First-principles data

niobium silicide (NbSi) (space group Pnma, orthorhombic) by TPSS -> atomic volume 15 A^3/atom
SnGe2Si2 (space group R3m) by HISS -> atomic volume 24 A^3/atom